First-principles data

SnTeO5 (#62) was studied in hybrid DFT (HSE06), where its calculated minimum direct band gap equals 0.809 eV. Within HSE06@PBE, Ge3Sn3N8 (#166) (+2% biaxial strain in the (11-20) plane, other dimensions held) is found to have a calculated minimum direct band gap of 1.245 eV. Sn3S2Se (#12) (+1% uniaxial strain along [001]) was studied in HSE06@PBE, where its calculated minimum direct band gap equals 0.572 eV. Within hybrid DFT (HSE06), CaNb2O6 (calcium metaniobate) (#136) (-3.6% biaxial strain in the (001) plane) is found to have a calculated minimum direct band gap of 3.800 eV. YScAl2O6 (#164) was studied in GW (G0W0 from PBEsol), where its calculated minimum direct band gap equals 5.978 eV. Within PBE0, HfGe3O8 (P-42m) (on the lattice of HfSn3O8) is found to have a calculated minimum direct band gap of 2.087 eV. Within DFT-PBEsol, NbCoSn (#216) (+1.5% biaxial strain in the (001) plane, other dimensions held) is found to have a calculated minimum direct band gap of 1.228 eV. Within PBE0, In2AlAsSb2 (P3m1) (at 2 GPa) is found to have a calculated minimum direct band gap of 0.841 eV. Within GFN1-xTB (tight binding), GeSi4 (#166) (+3.6% shear strain between [11-20] and [1-100]) (remark: doubtful: the gap is so narrow that the bands may be crossed or inverted) is found to have a calculated minimum direct band gap of 0.933 eV. Within HSE06@PBE, TaNbO5 (P21/m) (+0.8% biaxial strain in the (001) plane) is found to have a calculated minimum direct band gap of 4.856 eV. Na5AuO2S (P4/mmm) was studied in PBE0@PBE, where its calculated minimum direct band gap equals 4.248 eV. Cd2ZnF6 (#71) was studied in DFT-PBEsol, where its calculated minimum direct band gap equals 3.007 eV.